## Ba$_3$SiS [Imma, No. 74]
LDA results
E$_f$: -1.10 eV per atom

## Rb$_2$HgSnSe$_4$ [I-42m, No. 121]
LDA results
E$_f$: -0.75 eV per atom

## Mg$_2$ScNbO$_6$ [Fm-3m, No. 225]
PBEsol results
E$_f$: -2.48 eV per atom

## Na$_2$CeN$_2$ [P-3m1, No. 164]
RPA@r2SCAN results
E$_f$: -0.67 eV per atom